DFT results

At the r2SCAN level, Cs8Cu7Br16 (Immm) shows a net moment of 0.00 μB per atom.

At the r2SCAN+rVV10 level, AgBi2F12 (P-1) shows a net moment of 0.00 μB per atom.

According to r2SCAN+rVV10, Bi3GaO6 (R3) has a net moment of 0.00 μB per atom.

At the r2SCAN+D4 level, 3R-MoTe2 (R3m) shows a net moment of 0.00 μB per atom.

According to PBE, Ta2Be (I4/mcm) has a net moment of 0.00 μB per atom.

At the r2SCAN+rVV10 level, Cu2IrO3 (C2/m) shows a net moment of 0.17 μB per atom.

At the r2SCAN level, BeCN2 (Cmme) shows a net moment of 0.00 μB per atom.

According to r2SCAN, LiNbO2 (R-3m) has a net moment of 0.00 μB per atom.

According to r2SCAN+rVV10, YScH4Cl2 (Pm) has a net moment of 0.00 μB per atom.

At the r2SCAN+U level, MnCrO3 (P-1) shows a net moment of 0.00 μB per atom.

According to PBE, gallium monochloride (Cmcm) has a net moment of 0.00 μB per atom.

At the r2SCAN+rVV10 level, CuCdO2Br (Cmcm) shows a net moment of 0.00 μB per atom.

According to r2SCAN, ThFe2Co3 (P6/mmm) has a net moment of 1.53 μB per atom.

At the r2SCAN+rVV10 level, Cs3Fe2Te4F (Imm2) shows a net moment of 0.00 μB per atom.

According to r2SCAN+U+rVV10, RbMnCl4 (P21/c) has a net moment of 0.67 μB per atom.

According to r2SCAN+U, MnNbBO5 (C2/c) has a net moment of 0.00 μB per atom.

At the r2SCAN+rVV10 level, LaBi2O4Cl (P4/mmm) shows a net moment of 0.00 μB per atom.

According to r2SCAN, Ca5Mg4In (R-3m) has a net moment of 0.00 μB per atom.

At the PBE level, Gd5TiCo2 (I4/mcm) shows a net moment of 3.13 μB per atom.

At the r2SCAN level, TmMgCu4 (F-43m) (remark: 4f moments left out) shows a net moment of 0.00 μB per atom.

At the HSE06+D3 level, LiCuO2 (R-3m) shows a net moment of 0.00 μB per atom.

According to r2SCAN, Cs2TlF5 (C2/m) has a net moment of 0.00 μB per atom.

According to r2SCAN+U, BiMn2O2(PO4) (Cmc21) has a net moment of 0.00 μB per atom.

At the PBE level, LiCo2SnO6 (C2/m) shows a net moment of 0.10 μB per atom.